Calculated properties

[r²SCAN] Y2ScPd3 intermetallic in P-3m1, no. 164: ratio of absorption cross-section to particle volume for a small sphere suspended in water at wavelengths of 400 to 700 nm = 34 μm²/μm³, ratio of absorption cross-section to particle volume for a small sphere suspended in water at wavelengths of 700 to 1350 nm = 7.3 μm²/μm³
[r2SCAN+rVV10] lanthanum tin selenide La2SnSe in Cmcm, no. 63: ratio of absorption cross-section to particle volume for a small sphere suspended in water at wavelengths of 400 to 700 nm = 21 μm²/μm³, ratio of absorption cross-section to particle volume for a small sphere suspended in water at wavelengths of 700 to 1350 nm = 10 μm²/μm³
[r²SCAN] MnCo3N in Pm-3m: ratio of absorption cross-section to particle volume for a small sphere suspended in water at wavelengths of 400 to 700 nm = 9.5 μm²/μm³, ratio of absorption cross-section to particle volume for a small sphere suspended in water at wavelengths of 700 to 1350 nm = 3.8 μm²/μm³
[r²SCAN] NiPt2Zn in Cmmm: ratio of absorption cross-section to particle volume for a small sphere suspended in water at wavelengths of 400 to 700 nm = 15 μm²/μm³, ratio of absorption cross-section to particle volume for a small sphere suspended in water at wavelengths of 700 to 1350 nm = 4.3 μm²/μm³
[r²SCAN] Co5Pt4 intermetallic in I4/mmm, no. 139: ratio of absorption cross-section to particle volume for a small sphere suspended in water at wavelengths of 400 to 700 nm = 12 μm²/μm³, ratio of absorption cross-section to particle volume for a small sphere suspended in water at wavelengths of 700 to 1350 nm = 3.2 μm²/μm³
[r²SCAN] LaRhGa11 intermetallic in C2/m, no. 12: ratio of absorption cross-section to particle volume for a small sphere suspended in water at wavelengths of 400 to 700 nm = 8.3 μm²/μm³, ratio of absorption cross-section to particle volume for a small sphere suspended in water at wavelengths of 700 to 1350 nm = 2.3 μm²/μm³
[r²SCAN] LaAgAuSn intermetallic in F-43m, no. 216: ratio of absorption cross-section to particle volume for a small sphere suspended in water at wavelengths of 400 to 700 nm = 25 μm²/μm³, ratio of absorption cross-section to particle volume for a small sphere suspended in water at wavelengths of 700 to 1350 nm = 3.9 μm²/μm³
[r²SCAN] Y4Mg3Au intermetallic in P4/mmm, no. 123: ratio of absorption cross-section to particle volume for a small sphere suspended in water at wavelengths of 400 to 700 nm = 22 μm²/μm³, ratio of absorption cross-section to particle volume for a small sphere suspended in water at wavelengths of 700 to 1350 nm = 7.2 μm²/μm³
[r²SCAN] Tb2FeSi2 in C2/m: ratio of absorption cross-section to particle volume for a small sphere suspended in water at wavelengths of 400 to 700 nm = 15 μm²/μm³, ratio of absorption cross-section to particle volume for a small sphere suspended in water at wavelengths of 700 to 1350 nm = 5.1 μm²/μm³
[r²SCAN] BaAu3In2 in Cmcm: ratio of absorption cross-section to particle volume for a small sphere suspended in water at wavelengths of 400 to 700 nm = 21 μm²/μm³, ratio of absorption cross-section to particle volume for a small sphere suspended in water at wavelengths of 700 to 1350 nm = 4.9 μm²/μm³
[r²SCAN] Nb3CoB7 in Cmcm: ratio of absorption cross-section to particle volume for a small sphere suspended in water at wavelengths of 400 to 700 nm = 15 μm²/μm³, ratio of absorption cross-section to particle volume for a small sphere suspended in water at wavelengths of 700 to 1350 nm = 3.8 μm²/μm³
[r²SCAN] CaCuSn2 intermetallic in Immm, no. 71: ratio of absorption cross-section to particle volume for a small sphere suspended in water at wavelengths of 400 to 700 nm = 16 μm²/μm³, ratio of absorption cross-section to particle volume for a small sphere suspended in water at wavelengths of 700 to 1350 nm = 4.9 μm²/μm³
[r²SCAN] Ba2Cu2In in Cmmm: ratio of absorption cross-section to particle volume for a small sphere suspended in water at wavelengths of 400 to 700 nm = 26 μm²/μm³, ratio of absorption cross-section to particle volume for a small sphere suspended in water at wavelengths of 700 to 1350 nm = 8.0 μm²/μm³
[r²SCAN] La2Pt4Zn3Sn intermetallic in P-4m2, no. 115: ratio of absorption cross-section to particle volume for a small sphere suspended in water at wavelengths of 400 to 700 nm = 21 μm²/μm³, ratio of absorption cross-section to particle volume for a small sphere suspended in water at wavelengths of 700 to 1350 nm = 5.5 μm²/μm³
[r²SCAN] Ca2Mg4Zn3 intermetallic in C2/m, no. 12: ratio of absorption cross-section to particle volume for a small sphere suspended in water at wavelengths of 400 to 700 nm = 15 μm²/μm³, ratio of absorption cross-section to particle volume for a small sphere suspended in water at wavelengths of 700 to 1350 nm = 2.9 μm²/μm³
[r²SCAN] LaAgZn2 intermetallic in F-43m, no. 216: ratio of absorption cross-section to particle volume for a small sphere suspended in water at wavelengths of 400 to 700 nm = 23 μm²/μm³, ratio of absorption cross-section to particle volume for a small sphere suspended in water at wavelengths of 700 to 1350 nm = 3.5 μm²/μm³
[r²SCAN] RuIr3Ga4 intermetallic in Pmmm, no. 47: ratio of absorption cross-section to particle volume for a small sphere suspended in water at wavelengths of 400 to 700 nm = 15 μm²/μm³, ratio of absorption cross-section to particle volume for a small sphere suspended in water at wavelengths of 700 to 1350 nm = 8.0 μm²/μm³
[r²SCAN] La2Pd6BAs in R-3m, no. 166: ratio of absorption cross-section to particle volume for a small sphere suspended in water at wavelengths of 400 to 700 nm = 19 μm²/μm³, ratio of absorption cross-section to particle volume for a small sphere suspended in water at wavelengths of 700 to 1350 nm = 6.8 μm²/μm³
[r²SCAN] MnAg3Au4 in I4/mmm: ratio of absorption cross-section to particle volume for a small sphere suspended in water at wavelengths of 400 to 700 nm = 27 μm²/μm³, ratio of absorption cross-section to particle volume for a small sphere suspended in water at wavelengths of 700 to 1350 nm = 2.3 μm²/μm³
[r2SCAN+rVV10] barium ruthenium silicide BaRuSi in Cmcm, no. 63: ratio of absorption cross-section to particle volume for a small sphere suspended in water at wavelengths of 400 to 700 nm = 19 μm²/μm³, ratio of absorption cross-section to particle volume for a small sphere suspended in water at wavelengths of 700 to 1350 nm = 11 μm²/μm³
[r²SCAN] ytterbium cobalt silicide YbCo2Si2 in I4/mmm, no. 139: ratio of absorption cross-section to particle volume for a small sphere suspended in water at wavelengths of 400 to 700 nm = 20 μm²/μm³, ratio of absorption cross-section to particle volume for a small sphere suspended in water at wavelengths of 700 to 1350 nm = 6.1 μm²/μm³
[r²SCAN] calcium gallium germanide Ca3Ga3Ge2 in Cmcm, no. 63: ratio of absorption cross-section to particle volume for a small sphere suspended in water at wavelengths of 400 to 700 nm = 13 μm²/μm³, ratio of absorption cross-section to particle volume for a small sphere suspended in water at wavelengths of 700 to 1350 nm = 5.6 μm²/μm³
[r2SCAN+rVV10] nickel bismuth sulfide Ni2BiS in Pmma, no. 51: ratio of absorption cross-section to particle volume for a small sphere suspended in water at wavelengths of 400 to 700 nm = 17 μm²/μm³, ratio of absorption cross-section to particle volume for a small sphere suspended in water at wavelengths of 700 to 1350 nm = 6.6 μm²/μm³
[r²SCAN] β-V3S: ratio of absorption cross-section to particle volume for a small sphere suspended in water at wavelengths of 400 to 700 nm = 11 μm²/μm³, ratio of absorption cross-section to particle volume for a small sphere suspended in water at wavelengths of 700 to 1350 nm = 3.7 μm²/μm³
[r²SCAN] CeIr2B2C in I4/mmm: ratio of absorption cross-section to particle volume for a small sphere suspended in water at wavelengths of 400 to 700 nm = 14 μm²/μm³, ratio of absorption cross-section to particle volume for a small sphere suspended in water at wavelengths of 700 to 1350 nm = 4.4 μm²/μm³
[r²SCAN] Zr3RuO in Cmcm: ratio of absorption cross-section to particle volume for a small sphere suspended in water at wavelengths of 400 to 700 nm = 14 μm²/μm³, ratio of absorption cross-section to particle volume for a small sphere suspended in water at wavelengths of 700 to 1350 nm = 5.0 μm²/μm³
[r²SCAN] Ag2Zn intermetallic in P-62m, no. 189: ratio of absorption cross-section to particle volume for a small sphere suspended in water at wavelengths of 400 to 700 nm = 14 μm²/μm³, ratio of absorption cross-section to particle volume for a small sphere suspended in water at wavelengths of 700 to 1350 nm = 3.2 μm²/μm³
[r²SCAN] copper manganese chromium sulfide CuMnCr4S8 in F-43m, no. 216: ratio of absorption cross-section to particle volume for a small sphere suspended in water at wavelengths of 400 to 700 nm = 9.0 μm²/μm³, ratio of absorption cross-section to particle volume for a small sphere suspended in water at wavelengths of 700 to 1350 nm = 2.2 μm²/μm³
[r²SCAN] Ca2Cu4InSn3 intermetallic in P-4m2, no. 115: ratio of absorption cross-section to particle volume for a small sphere suspended in water at wavelengths of 400 to 700 nm = 23 μm²/μm³, ratio of absorption cross-section to particle volume for a small sphere suspended in water at wavelengths of 700 to 1350 nm = 6.3 μm²/μm³
[r²SCAN] NiSiAsO in P4/nmm, no. 129: ratio of absorption cross-section to particle volume for a small sphere suspended in water at wavelengths of 400 to 700 nm = 16 μm²/μm³, ratio of absorption cross-section to particle volume for a small sphere suspended in water at wavelengths of 700 to 1350 nm = 6.0 μm²/μm³
[r²SCAN] ScHfPt intermetallic in Pnma, no. 62: ratio of absorption cross-section to particle volume for a small sphere suspended in water at wavelengths of 400 to 700 nm = 15 μm²/μm³, ratio of absorption cross-section to particle volume for a small sphere suspended in water at wavelengths of 700 to 1350 nm = 5.4 μm²/μm³
[r²SCAN] calcium platinum germanide Ca3Pt2Ge3 in Cmcm, no. 63: ratio of absorption cross-section to particle volume for a small sphere suspended in water at wavelengths of 400 to 700 nm = 18 μm²/μm³, ratio of absorption cross-section to particle volume for a small sphere suspended in water at wavelengths of 700 to 1350 nm = 8.8 μm²/μm³